1. calcium- and silicon-codoped wurtzite AlN, with 8.33% and 8.33% of cation sites occupied, respectively, (0001) film at -1% biaxial strain, one quasi-random Al40Ca4Si4N48 cell: r2SCAN+rVV10 ρ 3.301 g/cm^3, ω_eff,⊥ of the polar phonons (⊥ c) 651 cm⁻¹, effective polar phonon frequency for E ∥ c 589 cm⁻¹
2. InGaZnO4 quenched into the amorphous state at 3 K ps⁻¹, O atom (bonded to 2 In and 1 Zn; 2.64 Å from the defect) at interstitial H (charge +1; as a hydroxyl; nearest metals Ga at 2.5 Å, Zn at 2.7 Å, Zn at 2.7 Å, In at 2.8 Å and Zn at 2.8 Å): LAK on r2SCAN geometries (remark: such values missed their lab check; a learned potential made the glass) oxygen-17 quadrupolar coupling C_Q 4.27 MHz
3. Si(100)-(2×1), with one NH2 and one H on each dimer, and every NH2 on the same side of the row, surface N atom (bonded to 2 H and Si, and to Si of the adsorbate; donating an H bond to N; level with the adsorbate-free surface's top heavy atom) beside intact adsorbed SiH2Cl2, coverage 0.85 per nm²: HSE06 ΔSCF on r2SCAN+rVV10 geometries (remark: its lab check passed, but had no case like this; at best metastable, as a reacted form is lower) N 1s core ionization energy (relative to the vacuum level of the surface with no adsorbate, calibrated using one experimental peak) 403.21 eV
4. amorphous SiO2 with a surface OH density of 4.1 nm⁻², intact adsorbed Hf(MeCp)2Me(OMe), coverage 0.69 per nm²: r2SCAN on r2SCAN+rVV10 geometries (remark: one small patch, and a learned potential made the glass; the surface is metastable, as it has a lower form) change in the vacuum energy level from the adsorbate-free to the adsorbate-covered surface -0.43 eV
5. pristine α-Al2O3(0001), surface O atom (bonded to 5 Al; 2.2 Å below the adsorbate-free surface's top heavy atom) beside reacted Ta(NMe2)5 (split into C8H24N4Ta (on Al and O) and C2H6N (on Al)), coverage 0.73 per nm²: PBEsol ΔSCF on r2SCAN+rVV10 geometries (remark: its lab check passed, but had no case like this; other products may be lower) O 1s core ionization energy (relative to the vacuum level of the surface with no adsorbate, calibrated using one experimental peak) 535.66 eV, O 1s binding energy shift relative to the substrate peak 0.19 eV
6. TiO2:Zn,F (rutile, 1 Zn_Ti + 2 F_O in 8 f.u.), lowest arrangement found, stress-free, space group C2/m, the ideal rutile cell's axes a ≤ b: DFT-PBEsol (remark: the same calculation in PBEsol on the r2SCAN+rVV10 structure missed its lab check) aa component of the electronic dielectric tensor 6.15, ε^∞_bb 6.15, ε∞ along c 7.36
7. 4H-silicon carbide, vacancy-phosphorus pair (VSi–PSi), 4H polytype, charge -2, spin 1/2, on the hexagonal site of Si and the quasi-cubic site of Si, about C1 symmetry, nucleus: Si with 4 C at 1.83 to 1.90 Å, 1.83 Å from the atom with the most spin: DD-PBE0 on HSE06 geometries (remark: the isotropic part lacks core polarization) ²⁹Si isotropic hf coupling (Axx + Ayy + Azz)/3 28.9 MHz, silicon-29 dipolar hyperfine coupling constant (A∥ − A_iso)/2 0.72 MHz
8. Σ3 [1-10] (55-4)/(-1-18) asymmetrical tilt grain boundary in bcc tantalum: DFT-PBEsol (remark: the same calculation in r2SCAN missed its lab check) σGB (grain boundary energy) 0.736 J m-2